{"formula": "WNb₃HfC₅", "sg": "R3m", "case": "Ti(Hf) center, sublattice concentration 1/4", "xc": "r²SCAN-L", "remark": "doubtful: the cells may differ in a second way, such as a distortion that only some of them made, so their differences needn't come from the stated change", "density of states within about 0.4 eV of the Fermi energy [states/eV per atom]": 0.343}
{"formula": "Sn₂BaO₃", "sg": "Cmcm", "xc": "vdW-DF2", "ΔH_f [eV per atom]": -2.10}
{"formula": "V₂Ta₁₆N₉", "sg": "Cm", "case": "widely separated impurity pair", "xc": "optB88-vdW", "density of states within about 0.4 eV of the Fermi energy [states/eV per atom]": 0.425}
{"formula": "Tl₂SeBr₆", "sg": "I4/m", "case": "(101)-oriented surface, 5.9-Å-thick slab", "xc": "PET-OMat-S (machine-learned potential)", "γ_surf [J m-2]": 0.02}
{"formula": "Nb₂TiSi₃Ge₃", "sg": "C2", "xc": "r²SCAN+SOC", "volume [Å³ per atom]": 15.2}
{"formula": "Sc2Hf3N4", "sg": "P-3m1", "case": "(10-11) surface, 10.8 Å film", "xc": "HSE12s", "computed band gap [eV]": 0.00}
{"formula": "sulvanite-type copper vanadium selenide", "case": "Zn(Cu) center, sublattice concentration 1/12", "xc": "r²SCAN+rVV10", "remark": "doubtful: it includes the strain energy of another functional's geometry", "ΔE_sub [eV]": 0.05}
{"formula": "InAu₄Si", "sg": "P1̄", "case": "(100)-oriented surface, 8.9-Å-thick slab", "xc": "SG4", "computed band gap [eV]": 0.00}
{"formula": "Zr7C3N4", "sg": "Cm", "case": "neutral C vacancy (site 2 of 3), 42-atom cell", "xc": "r²SCAN+D3(BJ)", "density of states within about 0.4 eV of the Fermi energy [states/eV per atom]": 0.258}
{"formula": "Ba₇Sb₄O", "sg": "C2/m", "case": "neutral V(Ba) center (site 4 of 4), 36-atom cell, μ_i = μ_i(pure element)", "xc": "rMS-RPBEl", "remark": "doubtful: it includes the strain energy of another functional's geometry", "energy of formation [eV]": 2.69}
{"formula": "GeSeTe", "sg": "P3m1", "case": "free-standing 2D crystal, 3 ML", "xc": "LDA", "remark": "doubtful", "E_vac − E_F [eV]": 5.22}
{"formula": "cubic zinc selenide", "case": "Ge(Se) center, sublattice concentration 1/16", "xc": "MACE-MPA-0+D3(BJ) (machine-learned potential)", "ΔE_sub [eV]": 3.16}